We ran r²SCAN molecular dynamics on the recoil ejection of SiF from the surface of Si(111), with one H on each top Si atom, then modified (H replaced by F: 7.8 per nm²) (kick along the outward normal to the group SiF as a whole, which has 3 Si-Si bonds to the surface and whose Si lies 1.61 Å below the highest atom, 1.15 nm² cell at 0 K, one trajectory after a recoil of 7.607 eV) and found that its ΔE$_{pot}$(t = 114.76 fs) is 6.30 eV. When one impact of a neutral 14.3 eV Xe atom on pristine platinum (111) surface (impact at 45° to the surface normal on a slab at 0 K, incoming line at perpendicular distances of 0.44 and 1.89 Å from two uppermost Pt atoms, depth positive below the highest host atom and negative above) is calculated with r²SCAN molecular dynamics (remark: one trajectory, not a mean), the ΔE$_{pot}$(t = 91.1 fs) is 6.63 eV, the ΔE$_{pot}$(t = 95.2 fs) is 6.99 eV, the ΔE$_{pot}$(t = 142.1 fs) is 4.59 eV, the ΔE$_{pot}$(t = 165.1 fs) is 4.43 eV, the ΔE$_{pot}$(t = 188 fs) is 4.80 eV and the ΔE$_{pot}$(t = 233.9 fs) is 4.25 eV. When one impact of a neutral 30 eV Ar atom on (0001)-oriented graphite (normal incidence, impact parameters 0.70 and 0.72 Å to two top-layer C atoms, slab at 0 K, depth measured from the topmost host atom, positive inward) is calculated with r²SCAN molecular dynamics (remark: one trajectory, not a mean), the ΔE$_{pot}$(t = 71 fs) is 19.44 eV, the ΔE$_{pot}$(t = 96.4 fs) is 14.18 eV, the ΔE$_{pot}$(t = 118 fs) is 13.26 eV, the ΔE$_{pot}$(t = 137.3 fs) is 9.49 eV, the ΔE$_{pot}$(t = 156.9 fs) is 9.12 eV and the ΔE$_{pot}$(t = 198.5 fs) is 12.08 eV. We ran r²SCAN molecular dynamics on the recoil ejection of Al from the surface of (110) face of RuAl with no adsorbed species (kick along the outward normal to the Al atom, which has 6 Al-Ru and 4 Al-Al bonds to the surface and lies 0.01 Å below the highest atom, 1.00 nm² cell at 0 K, one trajectory after a recoil of 7.821 eV) and found that its ΔE$_{pot}$(t = 7.29 fs) is 0.53 eV, its ΔE$_{pot}$(t = 15 fs) is 1.59 eV, its ΔE$_{pot}$(t = 22 fs) is 2.69 eV, its ΔE$_{pot}$(t = 31.51 fs) is 3.95 eV, its ΔE$_{pot}$(t = 42.53 fs) is 4.86 eV and its ΔE$_{pot}$(t = 52.99 fs) is 5.42 eV. When one impact of a neutral 25 eV Cl atom on rearranged form of amorphous SiO2 with F (incident along the normal, on a line that passes 0.56 Å from F 1.4 Å below the top and 0.92 Å from Si 2.3 Å below the top, slab at 0 K, depths below the host's highest atom, negative above it) is calculated with r²SCAN molecular dynamics (remark: one trajectory, not a mean; a learned potential made the glass), the ΔE$_{pot}$(t = 0.8 fs) is -0.05 eV, the ΔE$_{pot}$(t = 6.2 fs) is -0.04 eV, the ΔE$_{pot}$(t = 11.6 fs) is 0.80 eV, the ΔE$_{pot}$(t = 17.3 fs) is 6.52 eV, the ΔE$_{pot}$(t = 20.3 fs) is 8.63 eV and the ΔE$_{pot}$(t = 26 fs) is 4.39 eV. When one impact of a neutral 8 eV He atom on bare W(100) (incident along the normal, on a line that passes 0.46 Å from W at the top and 1.80 Å from W 1.5 Å below the top, slab at 0 K, depths below the host's highest atom, negative above it) is calculated with r²SCAN molecular dynamics (remark: one trajectory, not a mean), the ΔE$_{pot}$(t = 20.2 fs) is 0.65 eV, the ΔE$_{pot}$(t = 23.7 fs) is 0.35 eV, the ΔE$_{pot}$(t = 27.2 fs) is 0.17 eV, the ΔE$_{pot}$(t = 30.6 fs) is 0.12 eV and the ΔE$_{pot}$(t = 71.2 fs) is 0.36 eV. When the recoil ejection of N from the surface of bare TiN(100) (kick 50° from the outward normal at a random open azimuth to the N atom, which has 5 N-Ti bonds to the surface and is outermost, 0.71 nm² cell at 0 K, one trajectory after a recoil of 12.61 eV) is calculated with r²SCAN molecular dynamics, the ΔE$_{pot}$(t = 68.26 fs) is 9.26 eV. We ran r²SCAN molecular dynamics on the recoil ejection of Se from the surface of ML WSe$_{2}$ (outermost Se atom with 3 Se-W bonds to the surface, 6.259 eV recoil along the outward surface normal, 1.51 nm² cell, 0 K, single trajectory) and found that its ΔE$_{pot}$(t = 14.93 fs) is 1.43 eV, its ΔE$_{pot}$(t = 32.44 fs) is 3.37 eV, its ΔE$_{pot}$(t = 52.03 fs) is 4.66 eV, its ΔE$_{pot}$(t = 86.06 fs) is 5.35 eV, its ΔE$_{pot}$(t = 128.06 fs) is 5.59 eV and its ΔE$_{pot}$(t = 176.06 fs) is 5.63 eV. When one impact of a neutral 25 eV H atom on fluorinated monoclinic HfO$_{2}$($\bar{1}$11) surface with 18.3 F atoms per nm² (incidence along the surface normal, impact parameter 1.14 Å with respect to F at height 1.0 Å and 1.30 Å with respect to Hf at depth 0.5 Å, surface temperature 0 K, depth counted downward from the top host atom) is calculated with r²SCAN molecular dynamics (remark: one trajectory, not a mean), the ΔE$_{pot}$(t = 5.7 fs) is 4.12 eV, the ΔE$_{pot}$(t = 6.7 fs) is 4.26 eV, the ΔE$_{pot}$(t = 14.8 fs) is 1.87 eV, the ΔE$_{pot}$(t = 25.5 fs) is 8.56 eV, the ΔE$_{pot}$(t = 30.4 fs) is 14.55 eV and the ΔE$_{pot}$(t = 34.3 fs) is 5.57 eV. When one impact of a neutral 5 eV H atom on pristine copper (111) surface (normal incidence, impact parameters 0.71 and 1.90 Å to two top-layer Cu atoms, slab at 0 K, depth measured from the topmost host atom, positive inward) is calculated with r²SCAN molecular dynamics (remark: the total energy wasn't well conserved; one trajectory, not a mean; leaves out the loss to the electrons, which may be larger), the ΔE$_{pot}$(t = 9.8 fs) is -1.30 eV, the ΔE$_{pot}$(t = 11.7 fs) is -0.92 eV, the ΔE$_{pot}$(t = 13.5 fs) is -1.85 eV, the ΔE$_{pot}$(t = 15.9 fs) is 1.10 eV, the ΔE$_{pot}$(t = 17.9 fs) is -2.29 eV and the ΔE$_{pot}$(t = 19.6 fs) is -1.51 eV. We ran r²SCAN molecular dynamics on the recoil ejection of As from the surface of (110) face of GaAs with no adsorbed species (outermost As atom with 3 As-Ga bonds to the surface, 7.916 eV recoil along the outward surface normal, 1.35 nm² cell, 0 K, single trajectory) and found that its ΔE$_{pot}$(t = 13.18 fs) is 0.92 eV, its ΔE$_{pot}$(t = 24.25 fs) is 2.26 eV, its ΔE$_{pot}$(t = 39.73 fs) is 3.76 eV, its ΔE$_{pot}$(t = 58.73 fs) is 4.74 eV, its ΔE$_{pot}$(t = 81.86 fs) is 5.37 eV and its ΔE$_{pot}$(t = 109.38 fs) is 5.82 eV. We ran r²SCAN molecular dynamics on one impact of a neutral 25 eV Ar atom on bare Ru(0001) (incident along the normal, aimed at a point 0.1 Å from the middle of the widest gap between the top atoms, on a line that passes 1.46 Å from Ru at the top and 1.58 Å from Ru at the top, slab at 0 K, depths below the host's highest atom, negative above it) (remark: one trajectory, not a mean) and found that its ΔE$_{pot}$(t = 1.2 fs) is -0.03 eV, its ΔE$_{pot}$(t = 7.1 fs) is 0.01 eV, its ΔE$_{pot}$(t = 13 fs) is 0.35 eV, its ΔE$_{pot}$(t = 19 fs) is 1.76 eV, its ΔE$_{pot}$(t = 25.4 fs) is 6.53 eV and its ΔE$_{pot}$(t = 31.5 fs) is 14.82 eV. When the recoil ejection of SiF2 from the surface of (100)-oriented Si$_{0.5}$Ge$_{0.5}$ (2×1 reconstruction, starting termination of one H per dimer atom, subsequent HF uptake of 1.6 nm⁻²) (kick along the outward normal to the group SiF2 as a whole, which has 1 Si-Si and 1 Si-Ge bonds to the surface and whose Si lies 1.45 Å below the highest atom, 1.22 nm² cell at 0 K, one trajectory after a recoil of 4.909 eV) is calculated with r²SCAN molecular dynamics, the ΔE$_{pot}$(t = 14.8 fs) is 0.83 eV, the ΔE$_{pot}$(t = 29.8 fs) is 2.00 eV, the ΔE$_{pot}$(t = 52.3 fs) is 3.35 eV, the ΔE$_{pot}$(t = 107.8 fs) is 4.34 eV, the ΔE$_{pot}$(t = 236.8 fs) is 3.91 eV and the ΔE$_{pot}$(t = 341.8 fs) is 3.75 eV. We ran r²SCAN molecular dynamics on one impact of a neutral 5 eV F atom on bare Mo(110) (incident along the normal, aimed at a point 0.1 Å from the highest Mo atom, on a line that passes 0.10 Å from Mo at the top and 1.47 Å from Mo 2.1 Å below the top, slab at 0 K, depths below the host's highest atom, negative above it) (remark: the total energy wasn't well conserved; one trajectory, not a mean) and found that its ΔE$_{pot}$(t = 1.1 fs) is -2.26 eV, its ΔE$_{pot}$(t = 8.1 fs) is -3.71 eV, its ΔE$_{pot}$(t = 14.6 fs) is -4.29 eV, its ΔE$_{pot}$(t = 21.1 fs) is 4.09 eV, its ΔE$_{pot}$(t = 26.3 fs) is -3.60 eV and its ΔE$_{pot}$(t = 34.7 fs) is -2.91 eV. We ran r²SCAN molecular dynamics on the recoil ejection of N from the surface of (10$\bar{1}$0) face of AlN with no adsorbed species (kick 50° from the outward normal at a random open azimuth to the N atom, which has 3 N-Al bonds to the surface and is outermost, 0.93 nm² cell at 0 K, one trajectory after a recoil of 10.58 eV) and found that its ΔE$_{pot}$(t = 7.17 fs) is 3.42 eV, its ΔE$_{pot}$(t = 14.41 fs) is 6.35 eV, its ΔE$_{pot}$(t = 24.37 fs) is 7.84 eV, its ΔE$_{pot}$(t = 34.81 fs) is 8.48 eV, its ΔE$_{pot}$(t = 49.42 fs) is 9.08 eV and its ΔE$_{pot}$(t = 66.58 fs) is 9.21 eV. When the recoil ejection of O from the surface of bare wurtzite ZnO(10-10) (outermost O atom with 3 O-Zn bonds to the surface, 7.07 eV recoil along the outward surface normal, 1.34 nm² cell, 0 K, single trajectory) is calculated with r²SCAN molecular dynamics, the ΔE$_{pot}$(t = 5.95 fs) is 0.92 eV, the ΔE$_{pot}$(t = 12.71 fs) is 2.99 eV, the ΔE$_{pot}$(t = 19.88 fs) is 4.55 eV, the ΔE$_{pot}$(t = 30.82 fs) is 5.16 eV, the ΔE$_{pot}$(t = 43.82 fs) is 5.53 eV and the ΔE$_{pot}$(t = 61.75 fs) is 5.78 eV.